NaLiBi2 (P4/mmm), (221) surface / r2SCAN (remark: perhaps lowered by a distortion) / E_surf: 0.4 J/m^2
cubic PdAsSe (P2_13, no. 198), (100)-oriented surface / the study of adsorption in HSE06 (starting from r²SCAN's structures) / ΔE_ads(OH) at the HSE06 level: 0.25 eV / HSE06 adsorption energy of O: 1.65 eV / HSE06 adsorption energy of O relative to that of OH: 1.40 eV
monoclinic N2S3O5 (P2_1/c, no. 14), (11-1)-oriented surface / r²SCAN+rVV10 / ionization potential (IP): 8.6 eV
triclinic ordered CaZr0.5Ti0.5GeO5 (P-1, no. 2) / G0W0 with spin-orbit coupling / computed E_g: 5.6 eV
tetragonal NaMg4As3O12 (I-42d, no. 122) / r²SCAN+rVV10 / magnetization M: 0.0 μB per atom
Rb3NaW2O8 (P-3m1) / HSE06 / computed min. direct gap: 6.64 eV
tetragonal Ga2Cu2Dy (P4/nmm, no. 129) / r2SCAN / bulk modulus B: 107 GPa
cubic NiFe3Si (P2_13, no. 198), (110)-oriented surface, slab: large / r2SCAN / ΔE_O* (r2SCAN): -0.812 eV
TlF3 (Immm), (121) surface / r2SCAN / E_surf: 0.3 J/m^2
monoclinic MoTaTi (C2/m, no. 12) / r²SCAN+rVV10 / ΔH_f: -0.1 eV/atom
orthorhombic Co3Zr2Ge4 (Cmce, no. 64), (111)-oriented surface, treated as non-magnetic / r2SCAN / E_surf: 1.6 J/m^2
orthorhombic Ga2ZnGeN4 (Pmn2_1, no. 31) / HSE06 / HSE06 Fermi surface complexity factor for electrons: 1 / minimum eigenvalue of the electron effective mass tensor at the HSE06 level: 0.21 mₑ / HSE06 conduction-band effective mass in the heavy-mass direction: 0.23 mₑ / smallest HSE06-calculated vertical energy difference between the electron band and the next band near the CB edge: 2.44 eV / assured N_v*K* for electrons (HSE06): 1 / assured electron DOS mass m_de calculated with the HSE06 hybrid functional: 0.21 mₑ
orthorhombic Ta10MgBa4O30 (Imm2, no. 44), (101)-oriented surface / r2SCAN / E_surf: 1.3 J/m^2
xenotime-type scandium arsenate, (100)-oriented surface / G0W0@r²SCAN, with the vacuum from r²SCAN / EA (G0W0, most stable surface): 2.90 eV / G0W0 ionization potential of the most stable surface: 9.78 eV
hexagonal C40 titanium disilicide / r2SCAN / shear modulus: 129 GPa / Young's modulus: 301 GPa; vs lab value: TiSi2 (Fddd): shear modulus 115 GPa, Young's modulus 258.9 GPa (293 K)
orthorhombic Co3Mn5 (Cmmm, no. 65) / r²SCAN+rVV10 / volume: 12 A^3/atom